Relaxed structures from a DFT study of interstitial H near the interface of Al2O3 on Ge(001)

They can include metastable forms and reference structures, such as a clean host or a free molecule. Learned potentials proposed many of the starting structures, and made any amorphous part.

A periodic cell (Al52Ge96H5O90, net moment 1 μB), relaxed in r2SCAN:
243
Lattice="11.3521 0 0 0 11.3521 0 0.9681 0.4424 29.8057" pbc="T T T"
O 8.524 8.74 0.075
Ge 5.017 10.575 0.398
Ge 2.064 1.951 0.513
Ge 4.4 4.224 0.474
Ge 7.47 1.422 0.665
Ge 10.594 4.875 0.716
Ge 1.076 6.534 0.802
Ge 7.462 7.439 0.825
Ge 9.878 9.702 0.869
Ge 3.357 0.311 1.882
Ge 5.981 2.935 1.913
Ge 0.301 3.033 1.902
Ge 3.079 5.734 1.947
Ge 5.833 8.809 1.956
Ge 8.855 5.849 2.093
Ge 0.245 8.466 2.067
Ge 8.757 0.06 2.168
Ge 1.751 10.121 3.208
Ge 10.269 1.556 3.347
Ge 4.465 7.267 3.3
Ge 7.341 4.416 3.362
Ge 4.635 1.596 3.488
Ge 1.763 4.301 3.458
Ge 7.329 10.003 3.536
Ge 10.19 7.229 3.616
Ge 0.337 0.14 4.738
Ge 3.08 8.674 4.749
Ge 8.815 2.981 4.768
Ge 5.929 5.878 4.751
Ge 5.981 0.136 4.912
Ge 3.169 2.94 4.909
Ge 0.32 5.743 4.871
Ge 8.773 8.647 4.971
Ge 1.715 1.488 6.246
Ge 4.591 4.441 6.226
Ge 1.71 7.232 6.24
Ge 4.533 10.019 6.227
Ge 10.263 10.102 6.24
Ge 7.458 1.552 6.257
Ge 10.232 4.352 6.259
Ge 7.35 7.192 6.294
Ge 6.063 3.03 7.621
Ge 3.094 11.378 7.641
Ge 8.853 0.137 7.696
Ge 0.305 2.941 7.678
Ge 3.14 5.812 7.673
Ge 8.815 5.783 7.676
Ge 0.279 8.64 7.666
Ge 5.954 8.646 7.685
H 3.257 2.848 7.868
Ge 4.219 1.882 8.758
Ge 10.238 1.57 9.12
Ge 1.687 4.413 9.11
Ge 7.433 4.381 9.114
Ge 4.528 7.245 9.091
Ge 10.183 7.25 9.103
Ge 1.695 10.033 9.097
Ge 7.344 10.116 9.098
Ge 5.914 0.282 10.439
Ge 5.981 5.824 10.458
Ge 11.619 5.847 10.537
Ge 3.11 8.647 10.518
Ge 8.757 8.678 10.53
Ge 11.676 11.5 10.498
Ge 3.035 2.989 10.614
Ge 8.806 2.955 10.557
Ge 4.546 10.122 11.831
Ge 4.576 4.406 11.852
Ge 10.25 4.355 11.949
Ge 7.341 7.219 11.942
Ge 10.231 10.118 11.877
Ge 1.674 1.507 12.041
Ge 7.412 1.521 11.988
Ge 1.696 7.273 11.97
Ge 5.956 3.032 13.311
Ge 3.174 5.79 13.271
Ge 8.819 5.784 13.326
Ge 5.87 8.687 13.296
Ge 11.624 8.771 13.354
Ge 3.15 11.412 13.401
Ge 8.957 11.513 13.42
Ge 11.543 2.877 13.477
Ge 1.803 4.318 14.647
Ge 7.358 10.096 14.6
Ge 4.652 1.493 14.722
Ge 10.189 7.311 14.678
Ge 7.453 4.329 14.777
Ge 4.472 7.231 14.754
Ge 1.638 10.155 14.921
Ge 10.123 1.621 15.148
Ge 11.758 5.885 15.834
Ge 6.45 0.495 15.984
Ge 6.255 6.064 15.988
Ge 8.555 8.578 16.031
Ge 3.113 2.794 16.106
Ge 2.769 8.363 16.166
Ge 7.926 2.479 16.385
Ge 0.573 0.442 16.576
O 7.467 7.238 16.674
O 1.486 7.062 16.832
H 11.03 5.197 17.002
O 1.773 1.911 17.094
O 6.38 3.138 17.379
O 9.1 9.501 17.382
H 5.944 11.509 17.373
O 3.57 9.132 17.48
O 3.588 3.55 17.648
O 5.771 5.852 17.719
O 8.704 2.32 18.065
O 11.71 10.997 18.09
O 6.473 9.151 18.194
Al 5.248 4.226 18.398
Al 6.596 7.346 18.548
Al 1.841 3.144 18.574
Al 0.99 6.753 18.595
Al 4.781 9.175 18.692
O 1.687 5.084 18.812
Al 7.048 2.409 18.987
O 11.41 3.054 18.983
Al 8.347 9.367 18.99
O 5.773 1.278 19.225
O 1.269 8.32 19.201
O 10.748 6.201 19.334
O 8.136 7.572 19.391
Al 11.696 9.775 19.389
Al 9.867 2.213 19.54
O 5.056 7.675 19.578
O 6.609 3.955 19.73
O 4.365 4.771 19.831
O 10.06 9.159 19.837
O 4.454 10.393 19.93
Al 11.197 4.572 20.038
O 7.702 10.651 20.048
O 2.492 3.003 20.226
Al 6.019 11.292 20.223
Al 2.708 4.919 20.337
Al 9.783 7.43 20.329
O 8.104 1.882 20.355
O 10.259 0.687 20.555
O 9.767 3.731 20.688
O 1.355 10.693 20.699
Al 5.623 4.418 21.138
O 2.956 6.568 21.088
Al 3.093 10.471 21.091
O 1.058 4.961 21.287
Al 4.526 7.491 21.269
Al 8.541 11.656 21.354
Al 8.409 3.111 21.616
Al 11.614 0.435 21.656
O 5.652 6.117 21.701
O 11.166 7.375 21.721
O 8.774 6.964 21.816
Al 2.722 2.382 21.873
Al 1.396 6.611 21.929
O 3.447 0.646 22.021
O 3.51 8.984 22.004
O 6.264 11.519 21.997
O 4.57 3.288 22.064
O 6.243 8.505 22.111
O 0.962 1.89 22.324
O 7.261 4.203 22.344
Al 7.072 6.97 22.284
O 8.816 1.66 22.581
O 8.499 10.328 22.68
Al 4.906 0.595 23.067
Al 10.036 7.093 23.056
Al 6.759 9.86 23.115
O 11.265 10.881 23.157
O 2.575 3.244 23.497
O 1.717 6.701 23.593
Al 4.296 3.452 23.814
Al 3.849 9.058 23.759
O 5.108 10.369 23.871
O 7.395 6.43 23.954
Al 9.754 10.239 23.979
Al 0.896 2.684 24.052
Al 7.112 4.575 24.104
O 10.382 5.773 24.23
O 9.999 8.444 24.181
O 4.827 1.821 24.32
Al 8.862 1.823 24.294
O 10.291 2.884 24.437
O 4.439 7.588 24.38
O 5.306 4.764 24.525
O 7.37 2.751 24.583
O 2.582 10.005 24.638
Al 1.043 10.902 24.559
Al 12.13 5.912 24.725
O 7.139 9.11 24.84
O 9.02 11.556 25.006
O 1.316 1.222 25.054
O 0.875 4.228 25.183
Al 9.933 4.392 25.397
Al 4.905 6.333 25.433
Al 7.648 7.457 25.374
O 11.212 10.057 25.586
O 8.155 4.705 25.68
Al 10.721 8.244 25.943
Al 5.17 1.461 26.062
O 12.018 6.964 26.145
O 6.574 11.722 26.191
Al 7.299 3.234 26.34
Al 6.421 9.963 26.276
O 9.049 7.625 26.414
Al 3.242 10.13 26.363
O 3.721 0.562 26.459
O 6.342 6.874 26.468
O 2.767 3.079 26.653
O 3.773 5.864 26.712
Al 8.389 11.668 26.747
Al 2.123 1.425 26.76
O 5.648 2.976 26.827
O 8.506 2.139 26.928
Al 0.916 3.825 26.959
O 2.757 8.491 26.961
O 4.878 9.584 26.957
O 10.454 4.045 27.052
O 1.692 10.955 27.226
Al 2.149 6.815 27.267
O 7.914 9.947 27.332
Al 11.263 10.561 27.438
O 11.938 2.153 27.491
Al 3.479 4.329 27.603
O 9.982 11.732 27.587
O 10.716 8.894 27.66
Al 10.142 2.266 27.769
O 1.786 5.07 27.867
Al 8.985 8.652 27.95
Al 6.399 6.812 28.275
Al 3.887 8.6 28.43
O 6.242 5.174 28.866
O 8.006 7.44 28.899
H 5.539 10.532 28.851
O 2.615 1.346 28.983
O 2.558 7.309 28.969
Al 2.137 11.025 28.994
O 5.256 7.78 29.07
H 10.975 5.048 29.151
O 11.772 10.785 29.306
O 9.617 2.598 29.435
O 3.965 3.756 29.359
O 3.3 9.904 29.453
O 7.305 0.761 29.633

A periodic cell (Al52Ge96H5O90, net moment 1 μB), relaxed in r2SCAN:
243
Lattice="11.3521 0 0 0 11.3521 0 0.9681 0.4424 29.8057" pbc="T T T"
O 8.527 8.743 0.076
Ge 5.017 10.594 0.4
Ge 2.061 1.965 0.508
Ge 4.398 4.239 0.477
Ge 7.483 1.432 0.68
Ge 10.576 4.898 0.705
Ge 1.069 6.551 0.803
Ge 7.459 7.443 0.823
Ge 9.877 9.711 0.871
Ge 3.36 0.337 1.889
Ge 5.976 2.945 1.921
Ge 0.281 3.046 1.875
Ge 5.822 8.807 1.94
Ge 3.066 5.745 1.958
Ge 8.846 5.859 2.107
Ge 0.246 8.484 2.081
Ge 8.769 0.064 2.191
Ge 1.762 10.141 3.217
Ge 4.461 7.281 3.306
Ge 10.295 1.565 3.358
Ge 1.725 4.308 3.44
Ge 7.337 4.418 3.377
Ge 4.635 1.615 3.505
Ge 7.316 9.992 3.517
Ge 10.184 7.245 3.622
Ge 0.369 0.156 4.779
Ge 8.836 2.988 4.772
Ge 5.932 5.903 4.768
Ge 3.09 8.702 4.768
Ge 5.995 0.138 4.908
Ge 3.145 2.98 4.896
Ge 0.313 5.756 4.871
Ge 8.764 8.663 4.972
Ge 7.505 1.53 6.232
Ge 4.513 4.519 6.209
Ge 1.692 7.265 6.231
Ge 4.522 10.072 6.249
Ge 10.265 10.109 6.246
Ge 1.744 1.537 6.289
Ge 10.212 4.386 6.266
Ge 7.357 7.205 6.311
H 4.752 1.77 6.396
Ge 5.687 2.707 7.38
Ge 8.879 0.154 7.704
Ge 0.278 2.961 7.676
Ge 8.744 5.731 7.717
Ge 3.118 5.878 7.675
Ge 0.251 8.629 7.671
Ge 5.933 8.659 7.684
Ge 3.121 11.447 7.725
Ge 7.251 4.222 8.965
Ge 10.241 1.581 9.142
Ge 1.71 4.402 9.08
Ge 4.541 7.25 9.112
Ge 10.174 7.195 9.091
Ge 1.677 10.037 9.077
Ge 7.383 10.086 9.084
Ge 4.52 1.51 9.175
Ge 6.015 5.788 10.419
Ge 3.084 2.951 10.547
Ge 8.765 3.001 10.499
Ge 11.635 5.809 10.533
Ge 3.09 8.645 10.508
Ge 8.772 8.644 10.525
Ge 11.67 11.49 10.508
Ge 6.009 11.506 10.578
Ge 4.571 4.417 11.817
Ge 10.238 4.333 11.931
Ge 7.329 7.199 11.93
Ge 4.505 10.068 11.885
Ge 10.222 10.108 11.878
Ge 1.68 1.519 12.011
Ge 7.454 1.571 12.008
Ge 1.691 7.262 11.964
Ge 5.936 3.042 13.306
Ge 3.17 5.777 13.262
Ge 8.824 5.782 13.31
Ge 5.862 8.653 13.313
Ge 11.615 8.761 13.352
Ge 3.138 11.434 13.405
Ge 8.946 11.508 13.422
Ge 11.543 2.868 13.462
Ge 1.796 4.312 14.642
Ge 7.345 10.086 14.602
Ge 4.651 1.496 14.727
Ge 10.184 7.302 14.681
Ge 7.458 4.326 14.762
Ge 4.465 7.203 14.76
Ge 1.634 10.148 14.91
Ge 10.128 1.619 15.136
Ge 11.755 5.878 15.833
Ge 6.438 0.483 15.988
Ge 6.262 6.053 15.994
Ge 8.554 8.578 16.03
Ge 3.109 2.797 16.104
Ge 2.767 8.357 16.167
Ge 7.904 2.474 16.39
Ge 0.572 0.441 16.58
O 7.461 7.24 16.676
O 1.484 7.058 16.831
H 11.032 5.187 17.003
O 1.772 1.907 17.093
O 6.377 3.136 17.379
O 9.101 9.499 17.382
H 5.923 11.508 17.377
O 3.573 9.128 17.476
O 3.585 3.547 17.65
O 5.777 5.845 17.724
O 8.701 2.315 18.062
O 11.712 10.998 18.094
O 6.473 9.152 18.197
Al 5.244 4.223 18.402
Al 6.597 7.347 18.548
Al 1.841 3.143 18.576
Al 0.989 6.753 18.595
Al 4.781 9.175 18.692
O 1.686 5.083 18.813
Al 7.048 2.407 18.992
O 11.409 3.053 18.983
Al 8.348 9.368 18.99
O 5.773 1.276 19.225
O 1.271 8.321 19.198
O 10.748 6.201 19.334
O 8.137 7.572 19.391
Al 11.698 9.775 19.393
Al 9.866 2.213 19.54
O 5.056 7.675 19.577
O 6.605 3.953 19.729
O 4.363 4.772 19.833
O 10.061 9.159 19.837
O 4.454 10.393 19.929
Al 11.198 4.573 20.038
O 7.705 10.653 20.048
O 2.492 3.004 20.228
Al 6.021 11.29 20.223
Al 2.707 4.92 20.339
Al 9.784 7.43 20.33
O 8.105 1.885 20.357
O 10.26 0.689 20.556
O 9.768 3.732 20.687
O 1.357 10.694 20.701
Al 5.624 4.42 21.14
O 2.956 6.57 21.087
Al 3.095 10.473 21.093
O 1.058 4.962 21.288
Al 4.527 7.492 21.27
Al 8.541 11.658 21.357
Al 8.412 3.112 21.619
Al 11.616 0.439 21.657
O 5.654 6.12 21.701
O 11.168 7.378 21.72
O 8.776 6.966 21.816
Al 2.724 2.384 21.876
Al 1.397 6.613 21.93
O 3.45 0.648 22.021
O 3.512 8.986 22.004
O 6.268 11.522 21.996
O 4.571 3.29 22.065
O 6.246 8.508 22.11
O 0.965 1.893 22.326
O 7.262 4.205 22.343
Al 7.074 6.973 22.284
O 8.82 1.662 22.583
O 8.501 10.33 22.681
Al 4.91 0.598 23.067
Al 10.038 7.097 23.056
Al 6.762 9.861 23.117
O 11.268 10.886 23.159
O 2.577 3.247 23.499
O 1.72 6.704 23.592
Al 4.299 3.455 23.816
Al 3.851 9.062 23.761
O 5.111 10.372 23.869
O 7.399 6.434 23.953
Al 9.758 10.243 23.98
Al 0.899 2.688 24.055
Al 7.115 4.578 24.104
O 10.385 5.778 24.23
O 10.003 8.449 24.18
O 4.832 1.825 24.32
Al 8.866 1.827 24.296
O 10.294 2.889 24.436
O 4.442 7.591 24.377
O 5.308 4.768 24.525
O 7.375 2.756 24.582
O 2.585 10.012 24.638
Al 1.046 10.909 24.562
Al 12.133 5.918 24.726
O 7.142 9.113 24.84
O 9.024 11.56 25.007
O 1.319 1.228 25.058
O 0.877 4.233 25.185
Al 9.937 4.397 25.397
Al 4.906 6.338 25.434
Al 7.651 7.46 25.374
O 11.215 10.062 25.587
O 8.158 4.71 25.68
Al 10.725 8.25 25.943
Al 5.175 1.465 26.062
O 12.021 6.971 26.144
O 6.58 11.726 26.192
Al 7.305 3.239 26.34
Al 6.426 9.967 26.279
O 9.053 7.631 26.412
Al 3.245 10.138 26.364
O 3.725 0.569 26.459
O 6.345 6.877 26.467
O 2.769 3.088 26.655
O 3.773 5.872 26.712
Al 8.395 11.672 26.748
Al 2.128 1.432 26.768
O 5.654 2.979 26.826
O 8.511 2.143 26.928
Al 0.918 3.832 26.962
O 2.761 8.498 26.959
O 4.881 9.591 26.956
O 10.455 4.051 27.053
O 1.696 10.961 27.228
Al 2.15 6.825 27.269
O 7.919 9.952 27.333
Al 11.267 10.566 27.441
O 11.941 2.161 27.496
Al 3.477 4.339 27.606
O 9.987 11.737 27.589
O 10.721 8.898 27.66
Al 10.145 2.272 27.773
O 1.785 5.079 27.87
Al 8.99 8.655 27.95
Al 6.404 6.816 28.274
Al 3.892 8.608 28.429
H 5.534 10.573 28.847
O 6.244 5.181 28.868
O 8.012 7.441 28.895
O 2.622 1.352 28.978
O 2.558 7.322 28.97
Al 2.142 11.031 28.997
H 10.948 5.097 29.138
O 5.261 7.787 29.065
O 11.777 10.788 29.308
O 9.622 2.605 29.439
O 3.967 3.767 29.356
O 3.308 9.913 29.453
O 7.325 0.764 29.649

A periodic cell (Al52Ge96H5O90, net moment 1 μB), relaxed in r2SCAN:
243
Lattice="11.3521 0 0 0 11.3521 0 0.9681 0.4424 29.8057" pbc="T T T"
O 8.521 8.732 0.075
Ge 5.011 10.565 0.415
Ge 2.05 1.953 0.513
Ge 4.392 4.221 0.47
Ge 7.462 1.421 0.671
Ge 10.58 4.88 0.723
Ge 1.06 6.547 0.8
Ge 7.452 7.438 0.828
Ge 9.875 9.699 0.865
Ge 3.347 0.315 1.888
Ge 5.961 2.926 1.924
Ge 0.295 3.046 1.915
Ge 3.073 5.75 1.925
Ge 5.837 8.803 1.981
Ge 8.839 5.848 2.106
Ge 0.236 8.472 2.085
Ge 8.772 0.064 2.162
Ge 1.751 10.124 3.226
Ge 4.464 7.243 3.31
Ge 10.267 1.557 3.362
Ge 1.764 4.332 3.445
Ge 7.328 4.403 3.372
Ge 4.619 1.589 3.506
Ge 7.351 10.012 3.526
Ge 10.177 7.23 3.624
Ge 0.323 0.134 4.768
Ge 8.79 2.968 4.79
Ge 5.919 5.848 4.789
Ge 3.072 8.646 4.754
Ge 5.98 0.117 4.911
Ge 3.137 2.958 4.902
Ge 0.31 5.744 4.871
Ge 8.764 8.651 4.979
Ge 1.643 1.573 6.245
Ge 1.675 7.247 6.248
Ge 4.555 9.965 6.198
Ge 7.404 1.562 6.28
Ge 4.553 4.416 6.264
Ge 10.198 4.37 6.254
Ge 7.343 7.192 6.305
Ge 10.253 10.093 6.263
H 4.393 1.354 6.427
Ge 3.436 0.41 7.403
Ge 8.84 0.159 7.696
Ge 5.994 3.011 7.705
Ge 11.591 2.968 7.689
Ge 3.126 5.839 7.67
Ge 8.827 5.812 7.683
Ge 5.936 8.62 7.698
Ge 0.337 8.712 7.712
Ge 1.868 10.216 8.94
Ge 10.233 1.556 9.144
Ge 1.704 4.394 9.084
Ge 7.431 4.401 9.1
Ge 4.518 7.238 9.118
Ge 10.24 7.258 9.091
Ge 7.376 10.077 9.086
Ge 4.609 1.598 9.185
Ge 8.806 2.971 10.55
Ge 5.993 5.829 10.475
Ge 11.654 5.826 10.535
Ge 3.06 8.687 10.458
Ge 8.794 8.662 10.526
Ge 0.366 11.468 10.456
Ge 3.089 2.955 10.552
Ge 6.014 11.505 10.583
Ge 4.568 4.411 11.838
Ge 10.262 4.354 11.945
Ge 7.353 7.227 11.948
Ge 4.498 10.059 11.87
Ge 10.253 10.132 11.861
Ge 1.673 1.514 11.996
Ge 7.446 1.563 12.028
Ge 1.712 7.286 11.953
Ge 5.936 3.04 13.323
Ge 3.177 5.798 13.265
Ge 8.834 5.791 13.321
Ge 5.871 8.673 13.313
Ge 11.624 8.771 13.343
Ge 3.139 11.435 13.394
Ge 8.971 11.517 13.421
Ge 11.56 2.873 13.462
Ge 1.811 4.318 14.641
Ge 7.367 10.094 14.598
Ge 4.651 1.486 14.733
Ge 10.199 7.313 14.683
Ge 7.463 4.332 14.766
Ge 4.477 7.217 14.762
Ge 1.638 10.154 14.907
Ge 10.137 1.63 15.138
Ge 11.767 5.883 15.831
Ge 6.451 0.483 15.986
Ge 6.268 6.062 15.993
Ge 8.563 8.581 16.032
Ge 3.112 2.794 16.106
Ge 2.771 8.365 16.168
Ge 7.907 2.48 16.391
Ge 0.576 0.443 16.579
O 7.47 7.243 16.677
O 1.493 7.061 16.832
H 11.038 5.193 16.999
O 1.772 1.91 17.096
O 6.377 3.137 17.377
O 9.102 9.504 17.385
H 5.95 11.508 17.381
O 3.568 9.139 17.481
O 3.587 3.549 17.649
O 5.78 5.848 17.721
O 8.7 2.317 18.064
O 11.711 10.998 18.092
O 6.471 9.152 18.196
Al 5.243 4.226 18.399
Al 6.596 7.348 18.549
Al 1.838 3.145 18.575
Al 0.989 6.753 18.594
Al 4.779 9.177 18.693
O 1.685 5.083 18.811
Al 7.046 2.407 18.991
O 11.406 3.054 18.983
Al 8.347 9.369 18.992
O 5.771 1.274 19.221
O 1.267 8.321 19.199
O 10.747 6.201 19.333
O 8.136 7.574 19.391
Al 11.695 9.775 19.391
Al 9.864 2.212 19.541
O 5.053 7.675 19.576
O 6.601 3.952 19.727
O 4.361 4.773 19.831
O 10.059 9.16 19.839
O 4.452 10.393 19.931
Al 11.194 4.573 20.038
O 7.7 10.652 20.049
O 2.489 3.003 20.227
Al 6.017 11.29 20.223
Al 2.705 4.919 20.339
Al 9.782 7.43 20.33
O 8.101 1.884 20.358
O 10.256 0.688 20.554
O 9.765 3.731 20.688
O 1.353 10.693 20.7
Al 5.62 4.418 21.139
O 2.952 6.569 21.087
Al 3.091 10.471 21.092
O 1.055 4.961 21.287
Al 4.523 7.491 21.269
Al 8.537 11.656 21.358
Al 8.409 3.11 21.62
Al 11.611 0.435 21.656
O 5.65 6.118 21.699
O 11.163 7.375 21.721
O 8.771 6.963 21.814
Al 2.719 2.382 21.875
Al 1.393 6.611 21.93
O 3.445 0.647 22.02
O 3.506 8.984 22.003
O 6.264 11.522 21.997
O 4.565 3.289 22.064
O 6.241 8.506 22.109
O 0.959 1.891 22.324
O 7.257 4.203 22.341
Al 7.069 6.971 22.282
O 8.816 1.659 22.584
O 8.495 10.326 22.68
Al 4.904 0.595 23.067
Al 10.031 7.092 23.055
Al 6.756 9.858 23.117
O 11.261 10.881 23.156
O 2.571 3.244 23.497
O 1.714 6.7 23.593
Al 4.292 3.451 23.814
Al 3.845 9.058 23.759
O 5.105 10.368 23.867
O 7.393 6.43 23.951
Al 9.752 10.238 23.979
Al 0.891 2.684 24.053
Al 7.107 4.575 24.102
O 10.377 5.772 24.227
O 9.993 8.443 24.18
O 4.823 1.821 24.319
Al 8.858 1.823 24.298
O 10.287 2.885 24.435
O 4.436 7.587 24.375
O 5.301 4.764 24.524
O 7.366 2.752 24.578
O 2.579 10.008 24.635
Al 1.039 10.903 24.56
Al 12.125 5.912 24.723
O 7.133 9.107 24.84
O 9.017 11.554 25.004
O 1.311 1.223 25.054
O 0.87 4.228 25.184
Al 9.928 4.393 25.396
Al 4.896 6.333 25.433
Al 7.641 7.454 25.374
O 11.206 10.056 25.583
O 8.15 4.706 25.678
Al 10.713 8.243 25.942
Al 5.167 1.46 26.062
O 12.01 6.964 26.142
O 6.571 11.72 26.189
Al 7.296 3.234 26.337
Al 6.417 9.961 26.278
O 9.042 7.622 26.414
Al 3.238 10.132 26.361
O 3.716 0.564 26.458
O 6.335 6.87 26.467
O 2.759 3.081 26.654
O 3.763 5.865 26.711
Al 8.386 11.664 26.745
Al 2.117 1.426 26.762
O 5.646 2.973 26.824
O 8.505 2.136 26.916
O 2.755 8.49 26.95
Al 0.908 3.827 26.961
O 4.873 9.585 26.956
O 10.447 4.047 27.052
O 1.687 10.955 27.222
Al 2.137 6.819 27.264
O 7.91 9.945 27.331
Al 11.258 10.559 27.438
O 11.93 2.154 27.491
Al 3.466 4.332 27.605
O 9.977 11.731 27.588
O 10.709 8.893 27.656
Al 10.134 2.266 27.768
O 1.776 5.073 27.868
Al 8.979 8.649 27.951
Al 6.391 6.805 28.274
Al 3.878 8.6 28.423
O 6.241 5.166 28.863
O 7.994 7.442 28.9
H 5.545 10.513 28.868
O 2.603 1.347 28.982
O 2.527 7.328 28.963
Al 2.134 11.024 28.991
O 5.236 7.764 29.062
H 10.958 5.056 29.157
O 11.771 10.773 29.3
O 9.596 2.602 29.429
O 3.956 3.754 29.355
O 3.301 9.908 29.447
O 7.301 0.748 29.648
